Calculated properties

Calculations on RhPtGa2 in P4/mmm with SevenNet-l3i5 (machine-learned potential) yield an elastic constant C11 of 170.3 GPa, an elastic constant C12 of 183.3 GPa, an elastic constant C13 of 139.1 GPa, an elastic constant C33 of 223.7 GPa and an elastic constant C44 of 12.70 GPa.
With GW (G0W0 from PBE), we obtain for HfSSe in P3m1 a calculated smallest direct gap of 2.476 eV.